Computed values

* CuO in C2/c: r2SCAN+U K<sub>0</sub> 134 GPa
* Ni<sub>15</sub>Ge<sub>2</sub>O<sub>19</sub> in P-31m: r2SCAN+U (remark: the magnetic order is undecided) maximum on-site magnetic moment 1.67 Bohr magnetons, μ<sub>0M</sub> 0.18 T, energy change from FM to the most stable non-FM ordering -87 meV per magnetic atom
* LaSr<sub>2</sub>O<sub>3</sub> in R-3m: r2SCAN+rVV10 average volume per atom 19.4 A^3/atom
* MoTlS<sub>2</sub> in P6<sub>3</sub>/mmc: rev-vdW-DF2 magnetic moment per atom 0.00 Bohr magnetons per atom